crystal & symmetry & case & functional & remark & result \\
\hline
amorphous oxide of In and Zn in the atomic ratio 5:1 & - & O atom (bonded to 4 In; 3.78 Å from the defect) at interstitial H (charge -1; as a hydroxyl; nearest metals Zn at 2.5 Å, In at 2.7 Å, In at 2.9 Å, In at 2.9 Å and In at 3.1 Å) & r2SCAN & not checked against measurements; a learned potential made the glass; it may ionize in a larger cell; metals trap two of the electrons, and in HSE06 such forms are almost never as stable as charge +1; includes a lasting rearrangement of the glass; without the cell's charged background, about 0.2 eV higher per unit of positive charge; with the core hole its sign may differ & initial-state O 1s core-level binding energy shift relative to the O average in the defect-free film 0.07 eV; initial-state O 1s core-level shift (CLS) from the same atom's binding energy in the pristine structure -0.12 eV \\
CoSi$_{2}$(111) without adsorbates, its outer trilayer consisting of one Co plane between two Si planes & - & Cl atom (bonded to W, and to Co and Si of the surface) of intact adsorbed WOCl4, areal coverage of 0.91 per square nanometer & r2SCAN ΔSCF on r2SCAN+rVV10 geometries & its lab check passed, but had no case like this; partly dissociated, with a bond stretched by over 18%; at best metastable, as a reacted form is lower & binding energy of the Cl 2p3/2 photoemission line (zero at the Fermi level, calibrated using one measured line) 198.49 eV \\
MgO & Fm-3m & Co migration by the interstitial mechanism, path: the lowest for long-range travel, charge +1 & r2SCAN & a rival form or path lies close; not checked against measurements & activation volume for migration (positive when the barrier increases with pressure) 0.7 Å³ \\
a Si dangling bond (backed by two O and one Si) near the interface of SiO2 on Si0.75Ge0.25(110) strained to Si & - & 1.4 Å into the amorphous SiO2 from interface 1, total charge 0, reaction: Si-F + H2O → Si-OH + HF & r2SCAN + harmonic transition-state theory & one path at one site in one model; an end point may not be fully relaxed; more than one step, with one saddle converged; only H's modes are counted, with one too many at the saddle; no tunnelling; not checked against measurements & H/D KIE for the reverse step at 125 °C 1.8; H/D KIE for the reverse step at 400 °C 1.4 \\
amorphous Ga$_{2}$O$_{3}$ & - & Ga atom (bonded to 4 O; 2.39 Å from the defect) at interstitial H (charge +1; as a hydroxyl; nearest metals Ga at 2.4 Å, Ga at 2.5 Å, Ga at 2.5 Å, Ga at 2.6 Å and Ga at 3.0 Å) & r2SCAN & such values missed their lab check; a learned potential made the glass & NQCC C_Q for Ga-71 22.8 MHz; η (EFG) 0.78 \\
hydroxylated α-Al2O3(0001), with 15.3 bridging OH per nm² & - & reaction O-H* + AlMeCl2 → O-AlCl2* + CH4 (first ligand exchange), 1.37 nm² cell & rev-vdW-DF2//r2SCAN+rVV10 & r2SCAN+rVV10 missed its lab check on barriers & activation energy E$_{a}$ measured from the adsorbed state 0.79 eV; energy of the activated complex with the isolated reactants taken as zero -1.47 eV; reverse barrier from the adsorbed products 1.66 eV \\
normal near-interfacial Ge-Ge bond in a nitrided-GeO$_{2}$-on-Ge structure ((001) orientation) & - & z = 0.1 Å into a-GeO$_{2}$ (z = 0 at interface 2), bonding neighbors: 3 Ge, 1 O & HISS & one site in one model; one charge is only metastable; not converged with the cell's size; the same calculation in HSE06 missed its lab check & (0/-1) charge transition level above the Ge VBM 2.58 eV \\
SiH* dissociation to H* and Si* on the Ir(100) surface & - & - & rev-vdW-DF2 & this method missed its lab check & transition-state energy relative to the adsorbed reactant 0.80 eV \\
Ni atom dissolved interstitially in amorphous Al$_{2}$SiO$_{5}$ & - & net charge +2, Fermi energy at midgap, cell average over ground-state sites & r2SCAN & not checked against measurements; a learned potential made the glass & insertion energy relative to bulk Ni 1.86 eV; solution energy referenced to the isolated Ni atom -2.73 eV \\
cubic yttrium(III) oxide & - & zinc incorporated on the yttrium sublattice, charge -2, spin 1/2, on the Y site with 6 O at a mean 2.28 Å, about C1 symmetry, nucleus: O with 1 Zn at 2.07 Å and 3 Y at 2.23 to 2.30 Å, 2.07 Å from the atom with the most spin & r2SCAN on HSE06 geometries & this charge is never the stable one; in a test radical the isotropic part was over 25% off the all-electron value & isotropic part of the ¹⁷O hyperfine tensor -69.2 MHz; anisotropic part b of the ¹⁷O hyperfine interaction (A∥ = a$_{iso}$ + 2b) -11.2 MHz \\
monoclinic HfO2 & P21/c & Mg on Hf's site next to Ti on Hf's site, charge 0, atom: Mg with 7 O at 2.03 to 2.40 Å, part of the defect & HSE06 ΔSCF on r2SCAN geometries & such values missed their lab check, which had only other elements; the frozen core may make Mg's shifts 10 to 20% too large & Mg 2p core-level binding energy shift relative to substitutional Mg on the Hf site in charge state -2 0.60 eV \\
the gas-phase abstraction Ru(cod)(CO)3 + OH → Ru(cyclo[CH2CH2CHCHCH2CHCHCH])(CO)3 + H2O & - & cod: 1,5-cyclooctadiene & ωB97M-V//ωB97X-D3(BJ) & - & Eckart-barrier tunneling enhancement factor at the highest saddle point at 100 °C 1; Eckart-barrier tunneling enhancement factor at the highest saddle point at 200 °C 1; Eckart-barrier tunneling enhancement factor at the highest saddle point at 300 °C 1; Eckart-barrier tunneling enhancement factor at the highest saddle point at 400 °C 1 \\
trigonal tantalum heminitride (Ta$_{2}$N) & P$\bar{3}$m1 & free-standing 0.98 nm thick (0001) film, 6 atomic planes, both surfaces ending in Ta 1.26 Å above the adjacent N plane as cut & PBEsol on rescaled r2SCAN geometries & not checked against measurements & E − E$_{bulk}$ per atom at 0 K 0.546 eV atom⁻¹; excess energy normalized by the nominal surface area at 0 K 3.23 J/m2 \\
wurtzite AlN co-doped with In (16.7% of cation sites) and La (16.7% of cation sites) & - & zero pressure, single Al$_{32}$In$_{8}$La$_{8}$N$_{48}$ SQS realization, lowest switching path found with all atoms free to move independently, 48 f.u. & LDA & not checked against measurements & energy barrier for polarization reversal 51.3 meV per formula unit \\
diffusion of Ga along the fcc Rh Σ5 (310)[001] symmetric tilt GB & - & - & PBEsol & the same calculation in r2SCAN missed its lab check & Arrhenius activation energy for diffusion along [1$\bar{3}$0], including any point-defect formation term 1.65 eV \\
single Sn adatom on a free monolayer of MoS2, with one top S in 16 missing & - & before reaction with the surface & rev-vdW-DF2 & the same calculation in r2SCAN+rVV10 missed its lab check; the program warned about an electronic state & single-atom adsorption strength relative to the gas-phase atom (higher = more strongly bound) 3.35 eV \\